Calculated properties

Within HSE06, a neutral Cu-on-Ag antisite (site 2 of 4) in Ag7Cu2 [C2/m] (27-atom cell, Cu-rich) (remark: doubtful: it includes the strain energy of another functional's geometry) is found to have an E_form of 0.15 eV.

Within PBEsol+D3, Al6P4AsSb [Pm, monoclinic] is found to have a computed largest gap near E_F of 0.543 eV and a computed energy of the lowest unoccupied state relative to the highest occupied state of 0.543 eV.